- Fe3Co3NiPt (C2/m, monoclinic): DFT (PBEsol) mixing enthalpy with respect to Fmmm Fe3Co3Ni2 and Fmmm Fe3Co3Pt2 16.46 meV atom⁻¹, νH 0.293, vL (polycrystal) 5.761 km s⁻¹, vt (polycrystal) 3.119 km s⁻¹, elastic Debye temperature θD 459.8 K